Calculated properties

* TaPt3 [P21/m], (12-2) surface: r2SCAN work function 5.08 eV
* TiWTc₂ [#225]: MS2 density 12.03 g/cm3, total density of states (TDOS) at EF 0.28 per eV per atom
* TaTe₃ [#63]: r²SCAN+D4 enthalpy of formation -0.33 eV per atom
* ThRu₃Si₂ [#191], (112̄1) facet: PBEsol work function 4.51 eV
* Zr₃SnO₈ [#215], interstitial magnesium atom (Mgᵢ): the study of a defect (r²SCAN, against HSE06's band edges) defect formation energy for a midgap Fermi level, minimized over the allowed atomic chemical potentials 2.96 eV, interstitial E_f at EF = Eg/2 (elemental chemical potential) -0.22 eV
* Ba₂Zn₃Si [#69], (012) facet: r2SCAN work function 2.75 eV
* NiAsO₃ [#162]: r²SCAN+U area-weighted mean surface energy from the Wulff construction 0.76 J m-2, fractional area of the dominant set of symmetry-equivalent faces on the Wulff polyhedron 43 %, particle flatness (Wulff model) 1.178, elongation of the equilibrium morphology 1, particle sphericity from the Wulff construction 0.88, 5 nm particle formation energy -1.225 eV per atom
* Er₄GeTe₃ [#221]: r²SCAN+rVV10 enthalpy of formation -1.41 eV per atom
* PrSeBr [P21/c], Se vacancy: the study of a defect in DD-RSH-CAM (with r²SCAN+rVV10's lattice and size correction) (remark: 4f levels left out) DD-RSH-CAM depth of the defect's deepest level from the nearer band edge 1.24 eV, EC − ED of the anion vacancy (DD-RSH-CAM) 0.76 eV
* Fe₄CoAl₂ [#166], (101̄4) facet: r2SCAN surface energy γ 2.36 J m-2
* Fe₄Ni₁₅Sn [#123]: r2SCAN (remark: the magnetic order is undecided) magnetic moment per atom 1.11 Bohr magnetons per atom
* V₂O₃(SeO₄)₂ [#15]: HSE06 ε∞ 3.49, frequency of the softest optical mode at the Brillouin-zone center 54 cm^-1, max. Gamma-point phonon frequency (incl. LO/TO splitting) 1165 cm^-1